compound	space group	method	magnetization M [μ_B/atom]
tetragonal rubidium orthovanadate (Rb$_3$VO$_4$)	I$\bar{4}$2m	r2SCAN+rVV10	0.00
hexagonal CsLaO$_2$	P6$_3$/mmc	PBE	0.00
NiO	P63/mmc	r2SCAN	0.00
trigonal NaP$_2$N$_3$H$_2$	P31m	HSE06	0.00
monoclinic Ni$_3$IrTa$_2$Te$_4$	P2$_1$/m	r2SCAN+rVV10	0.00
orthorhombic LuAcS$_3$	Pnma	r2SCAN	0.00
tetragonal CsMn$_2$AsS	P4/mmm	r2SCAN+rVV10	0.00
orthorhombic MgMnSi$_2$	Pnma	r2SCAN	0.00
Mo5Si3C	P63/mcm	r2SCAN	0.00
triclinic ArCsZnCl$_3$	P$\bar{1}$	r2SCAN	0.00
orthorhombic PbCuO$_2$	Pmma	r2SCAN	0.00
orthorhombic RbNaBe$_2$O$_3$	Pna2$_1$	r2SCAN+rVV10	0.00
2H-CuAlO2	P63/mmc	r2SCANh	0.00
RbH2PO4	I-42d	r2SCAN	0.00
cubic FrCoFeO$_4$	F$\bar{4}$3m	r2SCAN+U	0.00
orthorhombic NSCl	Immm	r2SCAN+rVV10	0.00
orthorhombic LiOH·H$_2$O	Cmc2$_1$	r2SCAN+D4	0.00
trigonal CaGe(BO$_3$)$_2$	P$\bar{3}$1c	r2SCAN	0.00
monoclinic Mg$_2$ZnN$_2$	C2/c	HSE06	0.00
hexagonal BaTaS$_3$	P6$_3$/mmc	HSEsol	0.00
Lu4O5S	P-3m1	r2SCAN	0.00
tetragonal Cs$_2$Sb	I4/m	r2SCAN+rVV10	0.00
Ca(HSO4)2·2H2O	P-1	r2SCAN+rVV10	0.00
triclinic ScTi$_8$Cl$_{18}$	P1	r2SCAN+U+rVV10	0.04